r2SCAN predicts that an O atom (bonded to 3 Ga; 3.48 Å from the defect) (the lower in coupling of 2 such) at an O vacancy (charge +2; the missing O was bonded to 3 Ga; nearest metals Ga at 2.2 Å, Ga at 2.6 Å, Ga at 2.9 Å, Ga at 3.1 Å and Ga at 3.1 Å) in amorphous In-Ga-O with In:Ga = 1:5 (remark: such values missed their lab check; a learned potential made the glass) has a C_Q (e²qQ/h) of ¹⁷O of 5.62 MHz and an asymmetry η_Q of the quadrupole coupling tensor of 0.38.
HSE06 on r²SCAN geometries predicts that an O atom (bonded to 1 In and 2 Ga at 1.85 to 2.07 Å) in non-crystalline In–Ga–Zn oxide with [In]:[Ga]:[Zn] = 1:4:1 (defect-free quenched configuration #6) (remark: such values missed their lab check; a learned potential made the glass) has a C_Q (e²qQ/h) of ¹⁷O of 6.20 MHz.
r2SCAN predicts that an O atom (bonded to 1 In, 2 Ga and 1 Zn; 3.99 Å from the defect) at an O vacancy (charge +2; the missing O was bonded to 1 In and 2 Ga; nearest metals Ga at 1.9 Å, Ga at 2.3 Å, In at 2.5 Å, In at 3.0 Å and Ga at 3.2 Å) in non-crystalline In–Ga–Zn oxide with [In]:[Ga]:[Zn] = 2:3:1 (remark: such values missed their lab check; a learned potential made the glass) has a C_Q (e²qQ/h) of ¹⁷O of 1.80 MHz and an asymmetry η_Q of the quadrupole coupling tensor of 0.61.
r2SCAN gives an O atom (bonded to 1 Ga and 2 Zn; to 2 Ga and 2 Zn without the defect; 3.58 Å from the defect) at interstitial H (charge +1; as a hydroxyl; nearest metals Ga at 2.4 Å, Zn at 2.5 Å, Ga at 3.2 Å, Ga at 3.3 Å and In at 3.4 Å) in a-InGaZnO4 cooled at a rate of 270 × 10¹² K/s (remark: such values missed their lab check; a learned potential made the glass) a C_Q (e²qQ/h) of ¹⁷O of -4.58 MHz and an asymmetry η_Q of the quadrupole coupling tensor of 0.46.
r2SCAN predicts that an O atom (bonded to 4 In; 3.58 Å from the defect) at an O vacancy with one H 2.5 Å away (charge -1; as H on metal; the missing O was bonded to 4 In; the metals nearest to the vacant site are In at 1.6 Å, In at 1.9 Å, In at 2.4 Å, In at 2.6 Å and Zn at 3.6 Å) in amorphous In-Zn oxide (In:Zn = 2:1) (remark: such values missed their lab check; a learned potential made the glass; it may ionize in a larger cell; metals trap two of the electrons, and in HSE06 such forms are almost never as stable as charge +1) has a C_Q (e²qQ/h) of ¹⁷O of -2.76 MHz and an asymmetry η_Q of the quadrupole coupling tensor of 0.68.
LAK on r²SCAN geometries gives an O atom (bonded to 2 Ga and 1 Zn; 2.74 Å from the defect) at an O vacancy (charge +2; the missing O was bonded to 1 In, 1 Ga and 1 Zn; nearest metals Ga at 2.2 Å, In at 2.5 Å, Zn at 2.6 Å, In at 3.1 Å and Ga at 3.5 Å) in non-crystalline In–Ga–Zn oxide with [In]:[Ga]:[Zn] = 3:2:1 (remark: such values missed their lab check; a learned potential made the glass; the sign means little, as η is near 1) a C_Q (e²qQ/h) of ¹⁷O of -5.25 MHz.
LAK on r²SCAN geometries gives an O atom (bonded to 2 Ga and 1 Zn; 2.76 Å from the defect) at an O vacancy with one H 2.4 Å away (charge -1; as H on metal; the missing O was bonded to 3 Ga; the metals nearest to the vacant site are Ga at 1.4 Å, Zn at 2.0 Å, Ga at 2.3 Å, Zn at 3.0 Å and Ga at 3.2 Å) in non-crystalline In–Ga–Zn oxide with [In]:[Ga]:[Zn] = 1:2:1 (remark: such values missed their lab check; a learned potential made the glass; metals trap two of the electrons, and in HSE06 such forms are almost never as stable as charge +1) a C_Q (e²qQ/h) of ¹⁷O of 4.87 MHz.
r2SCAN gives an O atom (bonded to 2 In and 2 Zn; 3.00 Å from the defect) at interstitial H (charge -1; as a hydroxyl; nearest metals Zn at 2.2 Å, In at 2.4 Å, Zn at 2.4 Å, Zn at 2.7 Å and Zn at 3.0 Å) in non-crystalline In–Ga–Zn oxide with [In]:[Ga]:[Zn] = 1:1:2 (remark: such values missed their lab check; a learned potential made the glass; it may ionize in a larger cell; metals trap two of the electrons, and in HSE06 such forms are almost never as stable as charge +1) a C_Q (e²qQ/h) of ¹⁷O of 2.85 MHz and an asymmetry η_Q of the quadrupole coupling tensor of 0.34.
LAK on r²SCAN geometries predicts that an O atom (bonded to 2 In and 1 Zn; to 2 In and 2 Zn without the defect; 3.86 Å from the defect) at an O vacancy (charge +2; the missing O was bonded to 2 In and 1 Zn; nearest metals In at 2.1 Å, Zn at 2.2 Å, In at 2.3 Å, Zn at 2.6 Å and Zn at 3.2 Å) in amorphous In-Zn-O with In:Zn = 1:2 (remark: such values missed their lab check; a learned potential made the glass) has a C_Q (e²qQ/h) of ¹⁷O of 3.88 MHz.
r2SCAN gives an O atom (bonded to 2 In and 2 Ga; to 3 In and 2 Ga without the defect; 2.85 Å from the defect) at interstitial H (charge -1; as a hydroxyl; nearest metals Ga at 2.6 Å, In at 2.7 Å, In at 2.7 Å, In at 2.8 Å and Ga at 3.0 Å) in amorphous In-Ga-O with In:Ga = 2:1 (remark: such values missed their lab check; a learned potential made the glass; it may ionize in a larger cell; metals trap two of the electrons, and in HSE06 such forms are almost never as stable as charge +1) a C_Q (e²qQ/h) of ¹⁷O of -3.13 MHz and an asymmetry η_Q of the quadrupole coupling tensor of 0.45.
r2SCAN gives an O atom (bonded to 3 In and 1 Zn; 3.87 Å from the defect) at interstitial H (charge -1; as H on metal; nearest metals In at 1.8 Å, In at 2.1 Å, Zn at 3.0 Å, In at 3.1 Å and In at 3.4 Å) in non-crystalline In–Ga–Zn oxide with [In]:[Ga]:[Zn] = 4:1:1 (remark: such values missed their lab check; a learned potential made the glass; usually not the lowest form at this charge) a C_Q (e²qQ/h) of ¹⁷O of 2.57 MHz and an asymmetry η_Q of the quadrupole coupling tensor of 0.44.
HSE06 on r²SCAN geometries predicts that an O atom (bonded to 3 Ga; 3.66 Å from the defect) at an O vacancy (charge +2; the missing O was bonded to 3 Ga; nearest metals Ga at 1.9 Å, Ga at 2.2 Å, Ga at 2.9 Å, Ga at 3.0 Å and Ga at 3.2 Å) in amorphous Ga2O3 (remark: such values missed their lab check; a learned potential made the glass; includes a lasting rearrangement of the glass) has a C_Q (e²qQ/h) of ¹⁷O of 5.05 MHz.
r2SCAN predicts that an O atom (bonded to 3 Ga; 3.03 Å from the defect) at an O vacancy holding two H (charge +2; as one H on metal and a hydroxyl; the missing O was bonded to 2 Ga and 1 Zn; nearest metals Ga at 1.8 Å, Ga at 1.9 Å, Zn at 3.2 Å, Ga at 3.4 Å and Ga at 3.5 Å) in amorphous Ga-Zn-O with Ga:Zn = 2:1 (remark: such values missed their lab check; a learned potential made the glass) has a C_Q (e²qQ/h) of ¹⁷O of -4.37 MHz and an asymmetry η_Q of the quadrupole coupling tensor of 0.80.
r2SCAN gives an O atom (bonded to 2 In and 1 Ga at 1.86 to 2.18 Å) in amorphous In-Ga-O with In:Ga = 1:1 (defect-free quenched configuration #5) (remark: such values missed their lab check; a learned potential made the glass) a C_Q (e²qQ/h) of ¹⁷O of 5.44 MHz and an asymmetry η_Q of the quadrupole coupling tensor of 0.13.
r2SCAN gives an O atom (bonded to 4 In at 2.12 to 2.32 Å) in amorphous In-Ga-Zn oxide (In:Ga:Zn = 3:1:1) (defect-free, quenched sample 6) (remark: such values missed their lab check; a learned potential made the glass) a C_Q (e²qQ/h) of ¹⁷O of -3.12 MHz and an asymmetry η_Q of the quadrupole coupling tensor of 0.48.
r2SCAN predicts that an O atom (bonded to 4 In; to 4 In and 1 Zn without the defect; 3.47 Å from the defect) at an O vacancy holding two H (charge 0; as two H on metals; the missing O was bonded to 2 In and 2 Zn; nearest metals In at 2.1 Å, Zn at 2.3 Å, In at 2.4 Å, Zn at 2.6 Å and Zn at 3.7 Å) in amorphous In-Ga-Zn oxide (In:Ga:Zn = 5:1:3) (remark: such values missed their lab check; a learned potential made the glass) has a C_Q (e²qQ/h) of ¹⁷O of 2.42 MHz and an asymmetry η_Q of the quadrupole coupling tensor of 0.75.